Simulation summary

According to r²SCAN, V4MoMn3 (space group P4/mmm) has a plasma energy ħω_p of 3.32 eV, an RMS Fermi velocity of 3.79 ×10⁵ m/s, a figure of merit ρ<sub>0λ</sub> of 18.8 ×10⁻¹⁶ Ω m², a min. plasma freq. of 0.60 eV, a largest principal value of ω<sub>p</sub> of 4.04 eV and a best-axis ρλ of 12.8 ×10⁻¹⁶ Ω m². At the r²SCAN level, Sc3MgGa2 (space group P-3m1) shows a plasma energy ħω_p of 2.70 eV, an RMS Fermi velocity of 3.09 ×10⁵ m/s, a figure of merit ρ<sub>0λ</sub> of 22.9 ×10⁻¹⁶ Ω m², a min. plasma freq. of 2.67 eV, a largest principal value of ω<sub>p</sub> of 2.75 eV and a best-axis ρλ of 22.6 ×10⁻¹⁶ Ω m². At the HSE level, triclinic Ce(H<sub>2</sub>PO<sub>2</sub>)<sub>3</sub>·H<sub>2</sub>O (space group P-1) shows a theoretical minimum direct band gap of 4.58 eV. At the r²SCAN level, AgGa5Se8 (space group C2) shows an out-of-plane (⊥ ab) electron effective mass m* of 0.15 m_e, an electron effective mass along a of 0.20 m_e and an electron mass parallel to the b-axis of 0.22 m_e.